Calculated properties

Calculations on Y5ZrBi6 in C2/m with r2SCAN+rVV10 yield a plasma energy ħω_p of 2.80 eV, a Fermi-surface rms average of vF of 5.93 ×10⁵ m/s, a resistivity–mean free path product (ρλ) of 38.4 ×10⁻¹⁶ Ω m², a ħω_p,min of 2.72 eV, a maximum plasma frequency of 2.92 eV and a resistivity–mean free path product along the best axis of 34.9 ×10⁻¹⁶ Ω m².